Calculated properties

* Ga2S3 in P63cm, #185: r2SCAN+rVV10, without spin-orbit coupling, averaged at 300 K, over all directions mean hole mass 1.69 mₑ
* (001)-oriented ThTe4 surface in P4/nbm, #125: r2SCAN+rVV10 ionization potential 5.43 eV
* Ca2ScSbN4 in P2/c: hybrid DFT (HSE06) computed band gap 2.66 eV
* iridarsenite (IrAs2), (100) face: r2SCAN+rVV10 surface energy 1.48 J/m²
* KTi6O12 in C2/m, #12: DFT (r2SCAN) volume 12.3 Å³ per atom
* Ba2PbGe2O7 in P-1: r2SCAN+rVV10 energy of formation -2.26 eV per atom
* TiBrCl in R3m: r2SCAN+rVV10 computed band gap 0.74 eV
* pure-silica chabazite (SiO2) in R-3m, (11-20) surface: DFT (r2SCAN) surface energy 0.95 J/m² [experiment: SiO2 (quartz, P3121): surface energy = 0.76 J/m² (single crystal, (11-20) face, 298 K, double cantilever cleavage)]